At the DFT (PBEsol) level, a single Rh adatom on a (1×1) Rh monolayer on Cu(111) (remark: not checked against measurements; the added element's arrangement is assumed) shows a hopping diffusion barrier in the easiest direction of 0.079 eV.